Simulation summary

Formula; Space group; Theory; Result
Pt4 S1 Se9 W1; P3m1; r2SCAN+rVV10; "density 8.780 g/cm³; mean distance to the nearest neighbour 2.504 Å; lattice constant a 3.650 Å; lattice constant c 27.98 Å; mean distance from the W site to its 6 nearest neighbours 2.542 Å"
Hf2 La1 Na1 O6; P4/mmm; r²SCAN; "density 7.552 g/cm³; mean distance to the nearest neighbour 2.192 Å; lattice constant a 4.052 Å; lattice constant c 8.234 Å; mean distance from the Hf site to its 6 nearest neighbours 2.050 Å"
Ca1 Cu1 Se4 Zn2; I4̄2m; r²SCAN; "density 4.581 g/cm³; mean distance to the nearest neighbour 2.479 Å; lattice constant a 5.766 Å; lattice constant c 12.00 Å; mean distance from the Ca site to its 4 nearest neighbours 2.815 Å"
Br1 F1 Ge1; C2/m; r2SCAN+rVV10; "density 4.000 g/cm³; mean distance to the nearest neighbour 2.131 Å; lattice constant a 10.55 Å; lattice constant b 3.808 Å; lattice constant c 7.313 Å; β of the conventional cell 104.1 °"
In1 La1 Ni2; Amm2; r²SCAN; "density 8.058 g/cm³; mean distance to the nearest neighbour 2.581 Å; lattice constant a 4.053 Å; lattice constant b 3.903 Å; lattice constant c 9.670 Å; shortest distance from Ni to another atom 2.439 Å"
H2 K1 O3 P1 Te1; Cm; r²SCAN; "density 3.118 g/cm³; mean distance to the nearest neighbour 1.555 Å; lattice constant a 6.696 Å; lattice constant b 6.447 Å; lattice constant c 6.438 Å; β of the conventional cell 108.3 °"
Co3Pt2; P-3m1; GGA-PBEsol; "density 14.95 g/cm³; mean distance to the nearest neighbour 2.494 Å; lattice constant a 2.625 Å; lattice constant c 21.11 Å; mean distance from the Pt site to its 12 nearest neighbours 2.722 Å"
Cs2 Ni1 Rh2 S4; Cmme; r²SCAN; "density 4.790 g/cm³; mean distance to the nearest neighbour 2.507 Å; lattice constant a 10.03 Å; lattice constant b 14.86 Å; lattice constant c 6.126 Å"